Simulation summary

Within Eliashberg theory (on r2SCAN's linear response, with PBEsol's spin-orbit correction), Sc6Pt5Ag (space group #71) is found to have a coherence length without defects in r2SCAN, with any correction for spin-orbit coupling of 160 nm, a product of λ and the phonons' mean square energy in r2SCAN, with any correction for spin-orbit coupling of 94 meV² and a logarithmic mean energy of the phonons that couple in r2SCAN, with any correction for spin-orbit coupling of 6.1 meV.

PdSb3 (space group #204) was studied in Eliashberg theory (on r2SCAN's linear response, with PBEsol's spin-orbit correction), where its coherence length without defects in r2SCAN, with any correction for spin-orbit coupling equals 260 nm, its product of λ and the phonons' mean square energy in r2SCAN, with any correction for spin-orbit coupling equals 96 meV² and its logarithmic mean energy of the phonons that couple in r2SCAN, with any correction for spin-orbit coupling equals 10.4 meV.

hafnium lead carbide MAX phase (spin-orbit: if heavy) was studied in Eliashberg theory (on r2SCAN's linear response, with PBEsol's spin-orbit correction), where its coherence length without defects in r2SCAN, with any correction for spin-orbit coupling equals 1848 nm and its product of λ and the phonons' mean square energy in r2SCAN, with any correction for spin-orbit coupling equals 317 meV².

Within Eliashberg theory (on r2SCAN's linear response, with PBEsol's spin-orbit correction), LuZrN2 (space group R-3m) is found to have a coherence length without defects in r2SCAN, with any correction for spin-orbit coupling of 321 nm, a product of λ and the phonons' mean square energy in r2SCAN, with any correction for spin-orbit coupling of 965 meV² and a logarithmic mean energy of the phonons that couple of 35.3 meV.

HfIrGe (space group #62) was studied in Eliashberg theory (on r2SCAN's linear response, with PBEsol's spin-orbit correction), where its coherence length without defects in r2SCAN, with any correction for spin-orbit coupling equals 21 nm, its product of λ and the phonons' mean square energy equals 191.2 meV² and its logarithmic mean energy of the phonons that couple in r2SCAN, with any correction for spin-orbit coupling equals 11.1 meV.

TaMoB2 (space group #38) was studied in Eliashberg theory (on r2SCAN's linear response, with PBEsol's spin-orbit correction), where its coherence length without defects in r2SCAN, with any correction for spin-orbit coupling equals 157 nm, its product of λ and the phonons' mean square energy in r2SCAN, with any correction for spin-orbit coupling equals 898 meV² and its logarithmic mean energy of the phonons that couple in r2SCAN, with any correction for spin-orbit coupling equals 29.4 meV.

Within Eliashberg theory (on r2SCAN's linear response, with PBEsol's spin-orbit correction), Ta5W2 (space group #166) is found to have a coherence length without defects in r2SCAN, with any correction for spin-orbit coupling of 219 nm, a product of λ and the phonons' mean square energy of 153.2 meV² and a logarithmic mean energy of the phonons that couple in r2SCAN, with any correction for spin-orbit coupling of 14.5 meV.

ordered Hf0.5Ti0.5N (space group #166) was studied in Eliashberg theory (on r2SCAN's linear response, with PBEsol's spin-orbit correction), where its coherence length without defects in r2SCAN, with any correction for spin-orbit coupling equals 50 nm, its product of λ and the phonons' mean square energy in r2SCAN, with any correction for spin-orbit coupling equals 1081 meV² and its logarithmic mean energy of the phonons that couple equals 26.6 meV.

Sn2S3 (ditin trisulfide) (space group #164) was studied in Eliashberg theory (on r2SCAN's linear response, with PBEsol's spin-orbit correction), where its coherence length without defects in r2SCAN, with any correction for spin-orbit coupling equals 542 nm, its product of λ and the phonons' mean square energy in r2SCAN, with any correction for spin-orbit coupling equals 113 meV² and its logarithmic mean energy of the phonons that couple in r2SCAN, with any correction for spin-orbit coupling equals 7.7 meV.